Simulation summary

Compound; Space group; Functional; Result
Ba6ScTaTc4O18; P63mc; r²SCAN; "ρ_calc 7.02 g/cc; cohesion energy 6.12 eV per atom"
Co3 Ga8 Mn1; P4/mmm; r²SCAN; calculated Eg 0.00 eV
In2 Nb1 O3; P6/mmm; r²SCAN; heat of formation -1.75 eV per atom
Al1 As3 V2; P3m1; r2SCAN+rVV10; calculated Eg 0.00 eV
F2 Se1 V1; Pmmn; r2SCAN+U+rVV10; total magnetic moment per atom 0.00 μB/atom
LiInTe2; R-3m; r2SCAN+rVV10; heat of formation -0.66 eV per atom
Al1 Be1 O4 V1; Pnma; r2SCAN+U; "ρ_calc 4.05 g/cc; formation energy with respect to competing phases -4 meV per atom"
O6 U2 Zn1; P321; r²SCAN; heat of formation -3.10 eV per atom
Al2 Co2 Mn2 Si2 Sr1; P4mm; r²SCAN; "largest atom-resolved magnetic moment 3.23 μB; saturation magnetization 0.00 T; magnitude of the spin polarization at the Fermi level 0.00 %; magnetic energy difference ΔE = E_other − EFM (lowest-energy other order) -39 meV per magnetic atom"
Se5 Ta2; P2_1/m; r2SCAN+rVV10; "ρ_calc 8.04 g/cc; formation energy with respect to competing phases 17 meV per atom; cohesion energy 5.13 eV per atom; electronic DOS g(EF) 0.18 per eV per atom"
Au1 Ba1 V3; P4/nmm; r²SCAN; "largest atom-resolved magnetic moment 1.88 μB; saturation magnetization 0.00 T; magnitude of the spin polarization at the Fermi level 0.00 %"
In1 O4 Ru1; P2_1/c; r²SCAN; "largest atom-resolved magnetic moment 1.39 μB; saturation magnetization 0.00 T; magnetic energy difference ΔE = E_other − EFM (lowest-energy other order) -131 meV per magnetic atom"